Q: What does HSE06 on r²SCAN geometries give for the intrinsic stacking fault on (111) in C [Fd-3m] (with 2×10²⁰ free electrons per cm³) (remark: not checked against measurements)?
A: The fault energy per unit area is 323 mJ/m².

Q: What does HSE06 on r²SCAN geometries give for the (10-10) inversion domain boundary with the IDB* structure in InN [#186] (3% out-of-plane compression, with work against the resulting constant stress counted in the energy) (remark: not checked against measurements)?
A: The fault energy per unit area is 230 mJ/m².

Q: What does r2SCAN meta-GGA give for the (111) coherent twin boundary in AlSb [#216] (rotation twin, electron density of 10×10²⁰ /cm³ in the conduction band) (remark: not checked against measurements)?
A: The fault energy per unit area is 10.1 mJ/m².

Task: estimate the LDA on r²SCAN geometries result for the (111) coherent twin boundary in AlAs [#216] (rotational twin, free-hole concentration 2×10²⁰ cm⁻³) (remark: not checked against measurements).
Answer: fault energy per unit area 7.1 mJ/m²